Formula; Space group; Functional; Fermi-level density of states [per eV per atom]
Sn6Mn4La; I-42m; r2SCAN; 0.67
MnCoB3; Cmcm; r2SCAN; 0.30
Cr2P3; C2/m; r2SCAN; 0.18
Pd2Sr3P3; Cmcm; r2SCAN; 0.31
Zn6AuIr5; Immm; r2SCAN; 0.34
MnOAt2; C2/m; r2SCAN+U+rVV10; 0.15
MgNiCu14; Amm2; r2SCAN; 0.28
CuZnGa; Pnma; r2SCAN; 0.27
GaPdSr2N; P21/m; r2SCAN; 0.30
Remeika phase Sn13Rh4Nd3; -; r2SCAN; 0.31
Mg17Ca2; R-3m; r2SCAN; 0.44
Al2Au5La; Immm; r2SCAN; 0.36
SrMg4AgIn2; R-3m; r2SCAN; 0.27
In11Ni4Mg9; Cmmm; r2SCAN; 0.37
V2AlSb3; P-4m2; r2SCAN; 0.22
Zn4AuLa; Cmcm; r2SCAN; 0.55